Simulation summary

monoclinic C4H14Al2N2O10P2 (P2_1/c) by r²SCAN+rVV10 => elastic tensor component C44 28.3 GPa, elastic tensor component C55 27.8 GPa, elastic tensor component C66 28.6 GPa, elastic tensor component C15 13.1 GPa, elastic tensor component C25 5.9 GPa, elastic tensor component C35 25.2 GPa